Calculated properties

[r²SCAN] MnPtGe (Pnma, #62): ρ_calc = 11.04 g/cm3, energy relative to competing phases = 21 meV atom⁻¹, cohesive energy (E_coh) = 4.75 eV per atom, Fermi-level density of states = 0.29 per eV per atom